## ZnSnSe [P3m1]
LDA results
single-crystal elastic constant C13: 49.45 GPa
single-crystal elastic constant C33: 102.1 GPa
single-crystal elastic constant C44: 35.38 GPa
Poisson's ratio (Hill): 0.296
polycrystalline longitudinal elastic wave velocity v_l: 3.869 km s⁻¹
isotropic aggregate V_S: 2.080 km s⁻¹

## Zn2SCl2 [P-3m1]
optB88-vdW results
single-crystal elastic constant C13: 17.26 GPa
single-crystal elastic constant C33: 53.32 GPa
single-crystal elastic constant C44: 8.37 GPa
Poisson's ratio (Hill): 0.307

## AgAl3As2Te2 [P-4m2, #115]
r2SCAN results
single-crystal elastic constant C13: 46.64 GPa
single-crystal elastic constant C33: 87.41 GPa
single-crystal elastic constant C44: 28.25 GPa
Poisson's ratio (Hill): 0.311
polycrystalline longitudinal elastic wave velocity v_l: 4.520 km s⁻¹
isotropic aggregate V_S: 2.369 km s⁻¹

## TiSi2C3 [P3m1, #156]
PBEsol results
single-crystal elastic constant C13: 91.37 GPa
single-crystal elastic constant C33: 422.0 GPa
single-crystal elastic constant C44: 32.82 GPa
Poisson's ratio (Hill): 0.321
polycrystalline longitudinal elastic wave velocity v_l: 9.407 km s⁻¹
isotropic aggregate V_S: 4.828 km s⁻¹

## Li3InAl2S6 [I-4, #82]
PBEsol results
single-crystal elastic constant C13: 39.74 GPa
single-crystal elastic constant C33: 60.73 GPa
single-crystal elastic constant C44: 30.09 GPa
Poisson's ratio (Hill): 0.310
polycrystalline longitudinal elastic wave velocity v_l: 5.229 km s⁻¹
isotropic aggregate V_S: 2.742 km s⁻¹

## Rb2Mg2AsSb [P4mm, #99]
PBEsol results
single-crystal elastic constant C13: 13.55 GPa
single-crystal elastic constant C33: 33.17 GPa
single-crystal elastic constant C44: 10.95 GPa
Poisson's ratio (Hill): 0.231
polycrystalline longitudinal elastic wave velocity v_l: 3.439 km s⁻¹
isotropic aggregate V_S: 2.035 km s⁻¹

## MgZn5Se6 [P3m1, #156]
PBEsol results
single-crystal elastic constant C13: 37.28 GPa
single-crystal elastic constant C33: 112.5 GPa
single-crystal elastic constant C44: 20.15 GPa
Poisson's ratio (Hill): 0.321
polycrystalline longitudinal elastic wave velocity v_l: 4.363 km s⁻¹
isotropic aggregate V_S: 2.241 km s⁻¹

## NbNi2 [P6/mmm, #191]
HSE06 results
single-crystal elastic constant C13: 130.1 GPa
single-crystal elastic constant C33: 356.7 GPa
single-crystal elastic constant C44: 4.58 GPa
Poisson's ratio (Hill): 0.452
polycrystalline longitudinal elastic wave velocity v_l: 5.111 km s⁻¹
isotropic aggregate V_S: 1.519 km s⁻¹

## AlPGeS [P3m1, #156]
rVV10 results
single-crystal elastic constant C13: 15.27 GPa
single-crystal elastic constant C33: 35.61 GPa
single-crystal elastic constant C44: 10.73 GPa
Poisson's ratio (Hill): 0.248

## Sr2MgO2ClBr [I4mm]
PBEsol results
single-crystal elastic constant C13: 23.04 GPa
single-crystal elastic constant C33: 43.83 GPa
single-crystal elastic constant C44: 25.79 GPa
Poisson's ratio (Hill): 0.212
polycrystalline longitudinal elastic wave velocity v_l: 4.632 km s⁻¹
isotropic aggregate V_S: 2.799 km s⁻¹

## Ag2TeF6 [R-3]
HSE06+D3(BJ) results
single-crystal elastic constant C13: 12.91 GPa
single-crystal elastic constant C33: 18.06 GPa
single-crystal elastic constant C44: 5.48 GPa
Poisson's ratio (Hill): 0.364

## Cs2AgBr [P4/mmm, #123]
PBEsol results
single-crystal elastic constant C13: 7.51 GPa
single-crystal elastic constant C33: 23.91 GPa
single-crystal elastic constant C44: 8.56 GPa
Poisson's ratio (Hill): 0.234
polycrystalline longitudinal elastic wave velocity v_l: 2.212 km s⁻¹
isotropic aggregate V_S: 1.303 km s⁻¹

## BaCuZnSn [R3m]
PBEsol results
single-crystal elastic constant C13: 31.72 GPa
single-crystal elastic constant C33: 48.19 GPa
single-crystal elastic constant C44: 18.44 GPa
Poisson's ratio (Hill): 0.332
polycrystalline longitudinal elastic wave velocity v_l: 3.317 km s⁻¹
isotropic aggregate V_S: 1.665 km s⁻¹

## CoNiCd2 [P4/mmm, #123]
PBEsol results
single-crystal elastic constant C13: 129.9 GPa
single-crystal elastic constant C33: 167.3 GPa
single-crystal elastic constant C44: 100.7 GPa
Poisson's ratio (Hill): 0.330
polycrystalline longitudinal elastic wave velocity v_l: 4.655 km s⁻¹
isotropic aggregate V_S: 2.344 km s⁻¹

## K2AgIrCl6 [P-3m1, #164]
PBEsol results
single-crystal elastic constant C13: 6.04 GPa
single-crystal elastic constant C33: 30.22 GPa
single-crystal elastic constant C44: 1.53 GPa
Poisson's ratio (Hill): 0.355
polycrystalline longitudinal elastic wave velocity v_l: 2.354 km s⁻¹
isotropic aggregate V_S: 1.116 km s⁻¹

## CaHgI2 [R-3m]
rev-vdW-DF2 results
single-crystal elastic constant C13: 4.60 GPa
single-crystal elastic constant C33: 12.31 GPa
single-crystal elastic constant C44: 4.36 GPa
Poisson's ratio (Hill): 0.242
polycrystalline longitudinal elastic wave velocity v_l: 1.891 km s⁻¹
isotropic aggregate V_S: 1.103 km s⁻¹

## AgAlSiS4 [I-4, #82]
N12 results
single-crystal elastic constant C13: 37.85 GPa
single-crystal elastic constant C33: 62.08 GPa
single-crystal elastic constant C44: 28.60 GPa
Poisson's ratio (Hill): 0.292
polycrystalline longitudinal elastic wave velocity v_l: 4.661 km s⁻¹
isotropic aggregate V_S: 2.528 km s⁻¹

## Pd5Ni [P4/mmm, #123]
r2SCAN results
single-crystal elastic constant C13: 165.2 GPa
single-crystal elastic constant C33: 229.2 GPa
single-crystal elastic constant C44: 52.69 GPa
largest local spin magnetic moment μ_spin: 1.095 μB
Poisson's ratio (Hill): 0.374
polycrystalline longitudinal elastic wave velocity v_l: 4.705 km s⁻¹

## AgSnP [R3m]
SOGGA results
single-crystal elastic constant C13: 29.54 GPa
single-crystal elastic constant C33: 219.3 GPa
single-crystal elastic constant C44: 3.49 GPa
Poisson's ratio (Hill): 0.356

## LiZn2AlO4 [I-42m, #121]
PBEsol results
single-crystal elastic constant C13: 108.8 GPa
single-crystal elastic constant C33: 157.7 GPa
single-crystal elastic constant C44: 77.28 GPa
Poisson's ratio (Hill): 0.328
polycrystalline longitudinal elastic wave velocity v_l: 6.490 km s⁻¹
isotropic aggregate V_S: 3.285 km s⁻¹

## CaNiCu2 [R3m]
PBEsol results
single-crystal elastic constant C13: 21.81 GPa
single-crystal elastic constant C33: 100.8 GPa
single-crystal elastic constant C44: 14.91 GPa
unscreened plasma energy averaged over polarisation directions: 5.239 eV
ω_p (basal plane): 5.775 eV
ω_p ∥ c: 3.954 eV

## TiPtAu [I4mm, #107]
PBEsol results
single-crystal elastic constant C13: 151.2 GPa
single-crystal elastic constant C33: 308.4 GPa
single-crystal elastic constant C44: 86.35 GPa
Poisson's ratio (Hill): 0.367

## Cu3NbSe3Te [R3m]
PBEsol results
single-crystal elastic constant C13: 27.46 GPa
single-crystal elastic constant C33: 72.03 GPa
single-crystal elastic constant C44: 30.27 GPa
Poisson's ratio (Hill): 0.237
polycrystalline longitudinal elastic wave velocity v_l: 3.535 km s⁻¹
isotropic aggregate V_S: 2.074 km s⁻¹

## ScGa2AlN4 [P3m1, #156]
PBEsol results
single-crystal elastic constant C13: 109.4 GPa
single-crystal elastic constant C33: 300.8 GPa
single-crystal elastic constant C44: 51.51 GPa
Poisson's ratio (Hill): 0.316
polycrystalline longitudinal elastic wave velocity v_l: 7.659 km s⁻¹
isotropic aggregate V_S: 3.974 km s⁻¹